In2Bi2Sb2Te9 (space group Cm, No. 8) | MS1 (remark: doubtful: it includes the strain energy of another functional's geometry) | E_f -0.18 eV per atom
Ni4Ru5CoRh2 (space group Cm, No. 8) | HSE06 (remark: doubtful: it includes the strain energy of another functional's geometry) | E_f 0.08 eV per atom